Calculated properties

Task: estimate the DFT-PBEsol result for the complex formed by the H interstitial and a substitutional As atom in diamond-cubic germanium (at the measured lattice, charge 0, C3v symmetry) (remark: the cell may be too small).
Answer: bond length H-Ge (at the defect, 64-site cell, one k-point) 1.633 Å